initially bare Mo(110), then modified (added H: 3.6 per nm²), recoil ejection of MoH from the surface, kick along the outward normal to the group MoH as a whole with ligands that it shared with its neighbours, which has 10 Mo-Mo and 2 H-Mo bonds to the surface and whose Mo lies 1.07 Å below the highest atom, 0.84 nm² cell at 0 K by r2SCAN molecular dynamics (remark: this method missed its lab check on differences between elements' cohesive energies) -> threshold recoil energy (at which the Mo leaves as Mo) 7.80 eV
aqueous-phase Si–H scission by HF2⁻ in the Si(SiH3)3-H cluster model of Si, microsolvated by 6 extra waters, 1 mol/L etchant, associative route by LC-ωPBE-D3(BJ)/SMD//B3LYP-D4 (remark: this method missed its lab check) -> Gibbs energy barrier at 25 °C (largest rise from the reactants or any minimum reached first) 100.9 kJ/mol, log10 of the Eyring rate per bond in s⁻¹ (25 °C, 1 mol/L of etchant) -4.9
TiN (Fm-3m), (100) cleavage through a layer of substitutional Zr on Ti sites, Zr coverage 2.79 nm⁻², i.e. 1 per 4 surface primitive cells, neutral supercell, 2.12 Å interplanar spacing at the cut, both fracture faces terminated by Ti and N by r2SCAN -> rigid separation energy (at a rigid opening of 2.2 Å) 3.096 J/m², rigid separation energy (rigidly separated, far apart) 3.406 J/m²
bare, unpassivated (10-10) GaN, C atom (bonded to H and 2 C, and to N of the surface) of intact adsorbed RuCp2, adsorbed at a surface density of 1.01 × 10¹⁴ per cm² by HSE06 ΔSCF on r2SCAN+rVV10 geometries (remark: its lab check passed, but had no case like this; partly dissociated, with a bond stretched by over 18%) -> core-level C 1s binding energy (from the vacuum level of the adsorbate-free surface, calibrated to one measured line) 290.62 eV
antipolar Hf0.5Zr0.5O2 (orthorhombic, Pbca, No. 61) with site occupancies of 6.25% Y (cation) and 3.12% H (anion), 0 GPa, Hf15Zr15Y2O62H2 quasirandom supercell, single configuration by PBEsol (remark: not checked against measurements) -> shortest edge of the pseudocubic cell 5.020 Å, middle edge of the pseudocubic cell 5.078 Å, longest edge of the pseudocubic cell 5.241 Å
Nb at the Cu(111)/TaN(0001) coincidence interface with N-terminated WC-type TaN, solute coverage 1 atom per 0.66 nm², 4:3 coincidence cell, 30° rotation, TaN strained -0.6% and -0.6% by r2SCAN (remark: this method missed its lab check; an idealized interface, with no sites tried inside the TaN; may depend strongly on the coverage; the two sides sheared, so it depends on the coverage; the fracture surfaces are metastable) -> Rice-Wang change in the work of separation per solute atom (negative if embrittling) (solute on the Cu fracture surface) 2.91 eV, change in the work of separation per area (solute on the Cu fracture surface) 0.70 J/m²
NbN (Fm-3m), under negative hydrostatic pressure by RPBE (remark: in r2SCAN the structure is unstable, or nearly so, even before it's strained) -> hydrostatic tensile stress (at 12% mean linear strain) 46.0 GPa, hydrostatic tensile stress (at 14% mean linear strain) 47.0 GPa, hydrostatic tensile stress (at 16% mean linear strain) 47.2 GPa, hydrostatic tensile stress (at 18% mean linear strain) 46.6 GPa, hydrostatic tensile stress (at 20% mean linear strain) 45.6 GPa
SiC (4H polytype, (0001) surface, each top Si singly H-terminated), etch step (*C)3Si• + CH3F(g) → (*C)3SiF + CH3(g) (the dangling bond taking F from CH3F), computational cell spanning 0.98 nm² in the surface plane by r2SCAN+rVV10 (remark: this method missed its lab check on barriers; a barrierless path may exist; on the hexagonally stacked one of this polytype's two terraces; semilocal DFT tends to lower or remove radicals' barriers) -> activation barrier (from the adsorbed state) 0.57 eV, transition-state energy (relative to the separated reactants) 0.44 eV, reverse barrier (from the adsorbed products) 2.41 eV